Computed values

When a Pd_Pt⁰ center (next to 4 Pd, 6 Pt and 2 V) in monoclinic VPt4Pd2 [C2/m] (28 atoms per supercell, pure elements as reference) is calculated with r2SCAN+SOC (remark: doubtful: it includes the strain energy of another functional's geometry), the defect formation energy is 0.11 eV.

We ran r2SCAN+SOC on a Va_Zr⁰ center (site 1 of 3) in rhombohedral Zr6NbC7 [R-3m] (42 atoms per supercell, pure elements as reference) (remark: doubtful: it includes the strain energy of another functional's geometry) and found that its defect formation energy is 9.48 eV.

We ran MS-B86bl on a Rh_i⁰ center in tetragonal La2Rh4AuAs3 [P-4m2] (30 atoms per supercell, pure elements as reference) (remark: doubtful: it includes the strain energy of another functional's geometry) and found that its defect formation energy is 1.79 eV.

We ran mBEEF on a Va_Sr⁰ center in cubic ordered Sr0.5Ca0.5Ga2 [F-43m] (48 atoms per supercell, pure elements as reference) (remark: doubtful: it includes the strain energy of another functional's geometry) and found that its defect formation energy is 1.21 eV.

When a neutral Po vacancy in Rb5AuO2Po [P4/mmm] (36-atom cell, from the pure elements) is calculated with GGA-PBEsol, the defect formation energy is 3.18 eV.

We ran r²SCAN on an In_Rh⁰ center in rhombohedral Ca2RhIn3 [R-3m] (24 atoms per supercell, pure elements as reference) (remark: doubtful: the cell, or its vacuum, may be too small for this result) and found that its defect formation energy is 0.49 eV.

We ran HSE06 on a Ga_i⁰ center in orthorhombic ordered Ga0.5Al0.5Sb [C222] (24 atoms per supercell, pure elements as reference) (remark: doubtful: it includes the strain energy of another functional's geometry) and found that its defect formation energy is 2.20 eV.

When a Va_Sc⁰ center (14-fold site) in rhombohedral Sc4IrCu2Zn [R-3m] (32 atoms per supercell, pure elements as reference) is calculated with PET-OMat-S (machine-learned potential), the defect formation energy is 2.55 eV.

When a C_i⁰ center in monoclinic TiVW4N6 [Pm] (24 atoms per supercell, pure elements as reference) is calculated with GGA-PBEsol, the defect formation energy is 5.42 eV.

We ran HSE06 on a neutral Cu vacancy (8-fold site) in LaCu6Si2 [P4/mmm] (36-atom cell, from the pure elements) (remark: doubtful: it includes the strain energy of another functional's geometry) and found that its defect formation energy is 0.69 eV.

When a Va_Te⁰ center (site 3 of 4) in trigonal ordered ZrTa0.5Nb0.5Te4 [P-3m1] (36 atoms per supercell, pure elements as reference) is calculated with optB88-vdW (remark: doubtful: it includes the strain energy of another functional's geometry), the defect formation energy is 2.56 eV.

We ran r²SCAN on a neutral Cu-on-Al antisite (next to 6 Al and 4 Cu) in ZrCu5Al7 [C2] (26-atom cell, from the pure elements) and found that its defect formation energy is -0.42 eV.

When a neutral Ta interstitial in Hf2Ta2Se7Te [Pm] (24-atom cell, from the pure elements) is calculated with r2SCAN+D3(BJ), the defect formation energy is 0.08 eV.

We ran r²SCAN on a Ca_Bi⁰ center (site 1 of 2) in rhombohedral Ca3BiO6 [R-3] (40 atoms per supercell, pure elements as reference) (remark: doubtful: two programs disagree under PBEsol) and found that its defect formation energy is 2.69 eV.

We ran r2SCAN+D3(BJ) on a Va_Ga⁰ center (site 6 of 6) in trigonal Ga6Se5S [P3m1] (36 atoms per supercell, pure elements as reference) and found that its defect formation energy is 3.08 eV.

When a Zn_i⁰ center in tetragonal CdZn2STe2 [I-4m2] (30 atoms per supercell, pure elements as reference) is calculated with r2SCAN+D3(BJ)-ATM (remark: doubtful: it includes the strain energy of another functional's geometry), the defect formation energy is 1.68 eV.

We ran GGA-PBEsol on neutral antisite vanadium on the Co sublattice (site 2 of 3) in hexagonal VCo7 [P-6m2] (24-atom supercell, V-rich conditions) (remark: doubtful) and found that its defect formation energy is -0.11 eV.

When a neutral S vacancy (site 3 of 5) in W2MoS5Te [P3m1] (36-atom cell, from the pure elements) is calculated with r2SCAN+D3(BJ), the defect formation energy is 3.81 eV.

When a Va_Ru⁰ center in tetragonal RuO2 [P42/mnm] (24-atom supercell, O-rich conditions) is calculated with rev-vdW-DF2 (remark: doubtful: it includes the strain energy of another functional's geometry), the defect formation energy is -0.56 eV.

We ran LDA on a neutral Mn vacancy (13-fold site) in Mn6BGe2 [P-62m] (27-atom cell, from the pure elements) (remark: doubtful: it includes the strain energy of another functional's geometry) and found that its defect formation energy is 1.11 eV.

When a neutral Ge-on-Sb antisite in GeSb2Te4 [R-3m] (28-atom cell, from the pure elements) is calculated with r²SCAN, the defect formation energy is 0.00 eV.

We ran GGA-PBEsol on a neutral Na vacancy in Na2SrO2 [P-3m1] (45-atom cell, from the pure elements) and found that its defect formation energy is 2.40 eV.

We ran LAK on a neutral Ca vacancy in CaRhGeSi2 [I4mm] (25-atom cell, from the pure elements) (remark: doubtful: it includes the strain energy of another functional's geometry) and found that its defect formation energy is 3.00 eV.

When a Va_Zr⁰ center (site 1 of 2) in rhombohedral Zr3TaN4 [R-3m] (32 atoms per supercell, pure elements as reference) is calculated with r²SCAN, the defect formation energy is 2.38 eV.

We ran SevenNet-0 (machine-learned potential) on a Va_Ca⁰ center (14-fold site) in triclinic Ca3Pd2Sn3 [P-1] (32 atoms per supercell, pure elements as reference) and found that its defect formation energy is 1.85 eV.

When a Ga_i⁰ center in monoclinic Ga6Al2N5P3 [Cm] (32 atoms per supercell, pure elements as reference) is calculated with GGA-PBEsol, the defect formation energy is 3.82 eV.

We ran GGA-PBEsol on a B_i⁰ center in tetragonal TaWRu6 [P4/mmm] (32 atoms per supercell, pure elements as reference) and found that its defect formation energy is -1.19 eV.

We ran GGA-PBEsol on a Va_Ga⁰ center (site 5 of 6) in monoclinic Ga8N7P [Cm] (32 atoms per supercell, pure elements as reference) and found that its defect formation energy is 6.21 eV.

We ran GGA-PBEsol on a Ta_Mo⁰ center in hexagonal TiTaMo2Co12 [P-6m2] (48 atoms per supercell, pure elements as reference) and found that its defect formation energy is -0.62 eV.

We ran HSE06 on a neutral Hf-on-Ta antisite (site 1 of 3) in HfTa3V4C8 [Pm] (32-atom cell, from the pure elements) (remark: doubtful: it includes the strain energy of another functional's geometry) and found that its defect formation energy is -0.52 eV.

We ran r2SCAN+SOC on a neutral Pd vacancy (next to 9 Pd and 3 Rh) in RhPd4 [R-3m] (35-atom cell, Pd-rich) (remark: doubtful: it includes the strain energy of another functional's geometry) and found that its defect formation energy is 1.23 eV.

When a Va_W⁰ center in a sheet of TaWS3Se (36 atoms per supercell, pure elements as reference) is calculated with MACE-MPA-0 (machine-learned potential), the defect formation energy is 3.73 eV.